First-principles data

According to LDA, a neutral vacant Si site (VSi) (next to 1 C) in Si3CGe2 in P3m1 (24-atom simulation cell, with respect to the elemental phases) (remark: doubtful: it includes the strain energy of another functional's geometry) has a defect formation enthalpy ΔH_f of 1.86 eV.

At the PBEsol level, Pt on the Cu site (PtCu) (next to 3 Ag and 8 Al) in CoAgCu2Al6 in P3m1 (1/6 substitution) shows a DOS near E_F (about ±0.4 eV) of 0.217 states/eV per atom.

According to PBE, a BaCuCoAs2(100) slab in I-4m2 (4.1 Å thick) has a DOS near E_F (about ±0.2 eV) of 0.673 states/eV per atom and a spin polarisation of the electronic states near the Fermi level of -16.87 %.

According to PBEsol, neutral interstitial As (As_i) in In3PAs2 in I-4m2 (-1.5% biaxial (001) strain, 30-atom supercell, elemental reference states) has a defect formation enthalpy ΔH_f of 2.64 eV.

According to r2SCAN, ordered Cs0.75Rb0.25GaS2 in C2 has a theoretical density of 3.426 g cm⁻³, an average nearest-neighbor distance of 2.624 angstrom, a cell length a of 11.23 angstrom, a lattice constant b of 12.16 angstrom, a cell length c of 7.479 angstrom and a lattice angle β of the conventional cell of 104.6 °.

As measured, bulk MgTe (β, wurtzite, P63mc) has a band gap of 3.49 eV (direct). According to HSE06@PBE, a wurtzite MgTe(10-10) slab (11.9 Å thick) has a calculated band-gap energy of 3.24 eV.

According to PBE, La substituting for Y in YRh2 in Fd-3m (25% La) has a DOS near E_F (about ±0.4 eV) of 0.681 states/eV per atom.

According to r2SCAN, a HCdOCl(11-20) slab in P63mc (3.7 Å thick) has an ionisation energy of 7.84 eV.